Calculated properties

Ir(CH2CHCH2)2(CH2CHCH)* → Ir(CH2CHCH2)2* + CH2CHCH* on Ir(100) / harmonic transition-state theory on r2SCAN+rVV10//rev-vdW-DF2 (remark: the same calculation in rev-vdW-DF2 missed its lab check on barriers) / log10 of the forward rate constant in s⁻¹ (200 °C): 10.0 / log10 of the forward rate constant in s⁻¹ (300 °C): 10.6 / log10 of the forward rate constant in s⁻¹ (400 °C): 11.0 / log10 of the backward rate constant in s⁻¹ (300 °C, per site at unit coverages): 2.1
amorphous In-Ga-Zn oxide (In:Ga:Zn = 5:1:6), Zn atom (bonded to 5 O; 3.90 Å from the defect) at an O vacancy (charge 0; the missing O was bonded to 2 In and 2 Zn; nearest metals In at 1.6 Å, In at 1.9 Å, Zn at 2.3 Å, Zn at 2.7 Å and Zn at 2.9 Å) / DFT-r2SCAN (remark: such values missed their lab check; a learned potential made the glass; the sign means little, as η is near 1) / quadrupole coupling C_Q of ⁶⁷Zn: -13.8 MHz / field-gradient asymmetry η: 0.99
GaN, point defect W_i, charge +2, spin 1, about Cs symmetry, nucleus: Ga with 4 N at 1.91 to 2.00 Å, 2.86 Å from the atom with the most spin / PBEsol on HSE06 geometries / net spin on the atom (in its Voronoi cell): 0.020 electrons
OH-terminated anatase TiO2(001) (4.7 terminal OH nm⁻²), surface Ti atom (bonded to 5 O, and to N of the adsorbate; 1.5 Å below the adsorbate-free surface's top heavy atom) beside intact adsorbed pyridine, coverage 0.78 per nm² / r2SCAN ΔSCF on r2SCAN+rVV10 geometries (remark: the real surface's full reconstruction is left out; less sure for a transition metal in a compound) / core-level Ti 2p3/2 binding-energy shift (relative to the substrate's own line): -0.08 eV / initial-state part of the Ti 2p3/2 shift (relative to the substrate's own line): -0.19 eV / final-state (screening) part of the Ti 2p3/2 shift (relative to the substrate's own line): 0.11 eV
gaseous Pd(MeCp)(allyl)⁻, doublet, rearranged, anion of: (allyl)(methylcyclopentadienyl)palladium / ωB97X-D3(BJ) / zero-point energy: 4.832 eV
glassy MgSiO3, reaction Mg-O + NH3 → Mg-NH2 + H-O of one molecule with one Mg-O bond, at one 2.09 Å bond picked as typical, with the attacked Mg bonded to 5 O, and the leaving O to 1 Si and 3 Mg at angles of 91°, 95° and 104° to the bond / r2SCAN on r2SCAN+rVV10 geometries (remark: the same calculation in r2SCAN+rVV10 missed its lab check on reaction energies; a learned potential made the glass; other bonds change too; the search is unsure in glasses with a metal) / reaction energy (from the free gas and the empty glass, negative if favourable): 2.47 eV
BP (space group F-43m) doped with Te to 1.3×10²¹ cm⁻³ (3.12% substitution of P), periodic array of neutral dopants, at the undoped r2SCAN lattice, no spin-orbit coupling / DFT-r2SCAN (remark: the same calculation in HSE06 missed its lab check) / calculated change in the band gap (undoped host with as many electrons in jellium): -0.010 eV / optical effective mass (undoped host with as many electrons in jellium): 0.413 m_e / unscreened plasma energy (undoped host with as many electrons in jellium): 2.11 eV
MgO, point defect Fe_Mg, charge -1, spin 3/2, about D2h symmetry, nucleus: Fe with 6 O at 2.22 to 2.23 Å, part of the defect and with the most spin / r2SCAN on HSE06 geometries (remark: transition-metal guests' couplings missed their lab check; the orbital term is left out, and may be large) / isotropic ⁵⁷Fe hyperfine coupling a: -19.2 MHz / axial ⁵⁷Fe hyperfine coupling b (A∥ = a + 2b): -3.39 MHz
AlP (space group F-43m) doped with S to 1.5×10²¹ cm⁻³ (6.25% substitution of P), periodic array of neutral dopants, at the undoped r2SCAN lattice, no spin-orbit coupling / DFT-r2SCAN (remark: the same calculation in HSE06 missed its lab check) / Fermi level above the valence band edge: 2.487 eV / optical effective mass of the electrons: 0.455 m_e / unscreened plasma energy: 2.15 eV
Si0.5Ge0.5(100)-(2×1):H (one H per dimer atom), etch step (*Si)GeH3 + *Ge-H → *Si + *Ge + GeH4(g) (GeH4 leaving, with a neighbour's H; once the site has reacted with 2 H2), at the Ge that starts bonded to H at 1.53, H at 1.53, H at 1.54 and Si at 2.40 Å, whose 2.40 Å bond breaks, 1.22 nm² cell / r2SCAN+rVV10 (remark: not checked against measurements; may include the relief of strain in an etched pit; one random arrangement of the alloy) / reaction energy (to the adsorbed products, before desorption): 1.19 eV
gas-phase oxidative addition Pt(acac)2 + CH3CH2I → Pt(C2H5)(acac)2I, acac: acetylacetonate / ωB97X-D3(BJ) / activation entropy at 298 K and 1 bar (from separated reactants, singlet path): -156.0 J/(mol K) / zero-point contribution to the activation enthalpy (from separated reactants, singlet path): -5.5 kJ/mol
p(2×2)-O on Ru(0001) at a quarter monolayer in hcp hollows, band of the antisymmetric W-F stretch of F bonded to W (one mode per cell) at the reacting site after the step WF6 → WF5* + F*, 1.0 nm² cell / rev-vdW-DF2 (remark: such values missed their lab check in r2SCAN+rVV10; the product may have lower forms) / harmonic wavenumber: 681 cm-1